First-principles data

Calculations on GaIrSc [P-62m] with r2SCAN meta-GGA yield a ρ of 10.01 g/cm3, a formation energy with respect to competing phases of 20 meV per atom, a cohesive energy (E_coh) of 5.58 eV/atom and an electronic density of states at the Fermi level N(EF) of 0.59 per eV per atom.